First-principles data

compound  space group  system  theory  E_onset (α = 10 μm⁻¹) [eV]  reflectivity R(λ = 589 nm) [%]  RI at 589 nm  absorption index k at 589 nm  RI at 193 nm  absorption index k at 193 nm
In2Mg2O5  #194  -  TASK  4.609  7.537  1.757  0.000  1.770  0.351
SnCdO3  #167  +2% isotropic strain within the (0001) plane  HSE06  3.649  12.66  2.104  0.000  2.238  0.503